Calculated properties

Formula & Space group & Case & Method & Remark & Result \\
\hline
CH2CCHC adsorbed on Sc/Si-terminated ScSi(010) (axes c < a < b) & - & - & rev-vdW-DF2 & - & shortest bond from adsorbate C to surface Si 2.00 Å; shortest bond from adsorbate C to surface Sc 2.15 Å; longest C-C bond length within the adsorbate 1.43 Å; longest C-H bond length within the adsorbate 1.11 Å \\
diamond cubic Si & Fd-3m, No. 227 & Zn–vacancy pair (V(Si)–Zn(Si)), net spin 0 μB at charge 0 and 1 μB at charge -1 & HISS & it has rearranged away from the named sites; such values missed their lab check & vertical emission energy if radiative (electron capture at charge 0) 0.52 eV; vertical photoionization energy (electron release from charge -1) 0.93 eV; vertical emission energy if radiative (hole capture at charge -1) 0.48 eV; vertical photoionization energy (hole release from charge 0) 0.90 eV \\
α-quartz SiO2(10-10) with 7.6 vicinal silanols per nm² & - & etch step (*O)3Si(OH) + HF(g) → (*O)3SiF + H2O(g) (HF replacing OH, with a neighbouring group of the surface as the proton's relay), 1.31 nm² cell & HSE06-D3(BJ)//r2SCAN+rVV10 with a CCSD(T) cluster correction & not checked against measurements & adsorption energy before reaction (negative if bound) -0.61 eV; reaction energy (from the separated reactants to the separated products) -0.02 eV; reaction energy (from the separated reactants to the adsorbed products, before desorption) -0.35 eV; desorption energy of the gaseous product 0.33 eV \\
slab model of the monoclinic HfO2 (100) surface (P21/c, free-standing, 6 cation layers) & - & with 1 HF taken up on each face per 27 Å² cell & r2SCAN+rVV10 & not checked against measurements & mean bond length of F bound to 1 cation (at the surface) 1.95 Å; mean Bader charge of F bound to 1 cation (at the surface) -0.73 e; mean bond length of O bound to 2 cations (at the surface) 1.96 Å; mean Bader charge of O bound to 2 cations (at the surface) -1.20 e; mean bond length of O bound to 4 cations (at the surface) 2.21 Å; mean Bader charge of O bound to 4 cations (at the surface) -1.36 e \\